First-principles data

Formula & Symmetry & Functional & Energy of formation [eV per atom] \\
\hline
trigonal SrLaIr & P3m1 & r²SCAN & -0.46 \\